HSE06 on r²SCAN geometries run on a-InGaZnO4, O atom (bonded to 2 In, 1 Ga and 1 Zn; 3.91 Å from the defect) at an O vacancy holding one H (charge +1; as H on metal; the missing O was bonded to 1 In, 1 Ga and 1 Zn; nearest metals In at 1.9 Å, Ga at 2.3 Å, Zn at 2.4 Å, In at 2.8 Å and In at 3.4 Å) (remark: such values missed their lab check; a learned potential made the glass) finished: ¹⁷O QCC (C_Q) = 2.88 MHz